MACE-MPA-0 (machine-learned potential) predicts that ordered GaAl0.5In0.5O3 in R3, no. 146 has a polycrystalline shear wave velocity of 3.745 km/s and a Debye characteristic temperature from elastic data of 571.6 K.
MACE-MPA-0 (machine-learned potential) predicts that Ge4Mn6Sn2Y in P-6m2, no. 187 has a polycrystalline shear wave velocity of 3.038 km/s and a Debye characteristic temperature from elastic data of 395.4 K.
PET-OMat-S (machine-learned potential) predicts that CGeSi10Sn8 in P1, no. 1 has a polycrystalline shear wave velocity of 2.758 km/s and a Debye characteristic temperature from elastic data of 313.9 K.
MACE-MPA-0 (machine-learned potential) predicts that ordered MgSn0.5Si0.5O3 in R3, no. 146 has a polycrystalline shear wave velocity of 4.257 km/s and a Debye characteristic temperature from elastic data of 647.0 K.
PET-OMat-S (machine-learned potential) gives Co3H4Ni in Pm-3m, no. 221 a polycrystalline shear wave velocity of 3.149 km/s and a Debye characteristic temperature from elastic data of 567.5 K.
PET-OMat-S+D3(BJ) (machine-learned potential) gives ordered In0.8Al0.2P0.8As0.2 in Cm, no. 8 a polycrystalline shear wave velocity of 2.657 km/s and a Debye characteristic temperature from elastic data of 302.3 K.
SevenNet-0 (machine-learned potential) predicts that MgZnIn4O8 in F-43m has a polycrystalline shear wave velocity of 2.830 km/s and a Debye characteristic temperature from elastic data of 399.4 K.
SevenNet-l3i5 (machine-learned potential) gives C8TaTi6W in P2/m, no. 10 a polycrystalline shear wave velocity of 4.642 km/s and a Debye characteristic temperature from elastic data of 702.5 K.
DFT (PBE) gives Hf2O8SnZr in Cm, no. 8 a polycrystalline shear wave velocity of 2.569 km/s and a Debye characteristic temperature from elastic data of 354.9 K.
MACE-MPA-0 (machine-learned potential) gives Ba2BiO6Pb in C2/m, no. 12 a polycrystalline shear wave velocity of 2.027 km/s and a Debye characteristic temperature from elastic data of 264.9 K.
PET-OMat-S+D3(BJ) (machine-learned potential) predicts that ordered RbAuI1.5Cl1.5 in P1, no. 1 has a polycrystalline shear wave velocity of 0.807 km/s and a Debye characteristic temperature from elastic data of 82.93 K.
PET-OMAD-S (machine-learned potential) predicts that Pb6SSe3Te2 in Cm, no. 8 has a polycrystalline shear wave velocity of 1.452 km/s and a Debye characteristic temperature from elastic data of 155.2 K.
WC gives AlIn3P4 in P-43m a polycrystalline shear wave velocity of 2.867 km/s and a Debye characteristic temperature from elastic data of 328.0 K.
SevenNet-l3i5 (machine-learned potential) predicts that HfSnGe2O8 in P-1 has a polycrystalline shear wave velocity of 3.797 km/s and a Debye characteristic temperature from elastic data of 563.4 K.
MACE-MPA-0 (machine-learned potential) predicts that Al3NP3Y in Cm, no. 8 has a polycrystalline shear wave velocity of 2.891 km/s and a Debye characteristic temperature from elastic data of 358.4 K.
DFT (LDA) predicts that GaO3Y in R3c, no. 161 has a polycrystalline shear wave velocity of 3.420 km/s and a Debye characteristic temperature from elastic data of 512.2 K.
Stillinger-Weber (force field) gives ordered ZnSe0.125S0.375Te0.5 in I-4m2, no. 119 a polycrystalline shear wave velocity of 2.558 km/s and a Debye characteristic temperature from elastic data of 293.7 K.
MACE-MPA-0 (machine-learned potential) predicts that ordered Mg0.5Zn0.5GeO3 in C2/c, no. 15 has a polycrystalline shear wave velocity of 2.967 km/s and a Debye characteristic temperature from elastic data of 427.6 K.
DFT (PBEsol) gives Cs2AgInBrCl5 in I4mm a polycrystalline shear wave velocity of 1.664 km/s and a Debye characteristic temperature from elastic data of 181.4 K.
MACE-MPA-0+D3(BJ) (machine-learned potential) predicts that ordered Mg0.75Cd0.25O in P-43m, no. 215 has a polycrystalline shear wave velocity of 3.034 km/s and a Debye characteristic temperature from elastic data of 432.4 K.
DFT (LDA) gives Ge2TaTi in Amm2, no. 38 a polycrystalline shear wave velocity of 2.208 km/s and a Debye characteristic temperature from elastic data of 295.6 K.
EAM (force field) gives Co3Cu in Pm-3m, no. 221 a polycrystalline shear wave velocity of 2.646 km/s and a Debye characteristic temperature from elastic data of 394.0 K.
MACE-MPA-0 (machine-learned potential) gives ordered Cs0.25Rb0.75Cl in Im-3m, no. 229 a polycrystalline shear wave velocity of 1.665 km/s and a Debye characteristic temperature from elastic data of 171.0 K.
PET-OMat-S (machine-learned potential) gives ordered Zr0.25Ti0.75Li in I4mm, no. 107 a polycrystalline shear wave velocity of 2.433 km/s and a Debye characteristic temperature from elastic data of 299.8 K.